Calculated properties

## Ge4NiPt3Ti4 (P-43m)
MS0 results
E_f: -0.95 eV/atom

## TiNb2WN4 (Pmm2)
DFT (PBEsol) results
remark: without LO-TO splitting
top zone-centre optical mode: 680 cm⁻¹